## silver bismuth sulfide (AgBiS2) [R-3m], starting from the P-3m1 structure
PBEsol results
energy relative to the R-3m structure: 0.22 meV/atom

## ordered Mg0.75Zn0.25O [Pm-3m]
revPBE results
remark: doubtful: it includes the strain energy of another functional's geometry
energy relative to the R-3m structure: -3.71 meV/atom

## ordered Sn0.5Ge0.5 [P6_3/mmc]
RPBE results
remark: doubtful: it includes the strain energy of another functional's geometry
energy relative to the R-3m structure: 120.1 meV/atom

## CdCl2 [Fm-3m]
TPSS results
remark: doubtful: it includes the strain energy of another functional's geometry
energy relative to the R-3m structure: 194.0 meV/atom

## β-LiGaO2
revPBE results
remark: doubtful: it includes the strain energy of another functional's geometry
energy relative to the R-3m structure: 2.89 meV/atom

## SiC [P6_3/mmc]
r²SCAN+rVV10 results
remark: doubtful: it includes the strain energy of another functional's geometry
energy relative to the R-3m structure: 116.6 meV/atom

## Sb [P6_3/mmc]
r²SCAN+D3(BJ) results
remark: doubtful: it includes the strain energy of another functional's geometry
energy relative to the R-3m structure: 321.9 meV/atom

## wurtzite Si0.5Ge0.5 [P6_3mc]
PW91 results
remark: doubtful: it includes the strain energy of another functional's geometry
energy relative to the R-3m structure: 20.62 meV/atom

## HfSnS4 [Cmmm]
PET-OMat-S (machine-learned potential) results
energy relative to the R-3m structure: -172.3 meV/atom

## bismuth selenide (Bi2Se3) [C2/c]
r2SCAN results
remark: doubtful: it includes the strain energy of another functional's geometry
energy relative to the R-3m structure: 88.62 meV/atom

## ordered Sc0.5Al0.5N [Pna2_1]
PBE results
energy relative to the R-3m structure: -15.96 meV/atom

## cesium oxide (Cs2O) [Pnma]
SevenNet-l3i5+D3(BJ) (machine-learned potential) results
energy relative to the R-3m structure: 60.71 meV/atom

## zirconium chloride (ZrCl) [F-43m]
PET-OMAD-S (machine-learned potential) results
remark: doubtful: it includes the strain energy of another functional's geometry
energy relative to the R-3m structure: 959.7 meV/atom

## Ni3Fe [Fm-3m]
r2SCAN results
remark: doubtful: it includes the strain energy of another functional's geometry
energy relative to the R-3m structure: 14.36 meV/atom

## lithium cobalt oxide (LiCoO2) [P6_3mc]
revPBE results
remark: doubtful: it includes the strain energy of another functional's geometry
energy relative to the R-3m structure: 17.35 meV/atom

## B1 GaSb
PBE+D3(BJ) results
remark: doubtful: it includes the strain energy of another functional's geometry
energy relative to the R-3m structure: -129.8 meV/atom

## ordered Hf0.5Zr0.5O2 [I4_1/a]
PBE results
remark: doubtful: it includes the strain energy of another functional's geometry
energy relative to the R-3m structure: -33.28 meV/atom

## ordered Sc0.5In0.5N [I4_1/amd]
WC results
remark: doubtful: it includes the strain energy of another functional's geometry
energy relative to the R-3m structure: 24.76 meV/atom

## gallium sulfide (GaS) [Fm-3m]
PBE+D3(BJ) results
remark: doubtful
energy relative to the R-3m structure: 167.1 meV/atom

## NiAs-type TiS
PW91 results
remark: doubtful: it includes the strain energy of another functional's geometry
energy relative to the R-3m structure: -84.13 meV/atom

## 4H-GeC [P6_3mc], input structure: variant 1 in space group P63mc
LDA results
energy relative to the R-3m structure: -100.4 meV/atom

## norsethite BaMgC2O6 [R-3c]
LDA results
energy relative to the R-3m structure: -1.37 meV/atom

## B4 MgO
PBEsol results
energy relative to the R-3m structure: 55.00 meV/atom

## dhcp Ag, starting from the P63/mmc structure
LDA (VWN) results
remark: doubtful: it includes the strain energy of another functional's geometry
energy relative to the R-3m structure: -1.81 meV/atom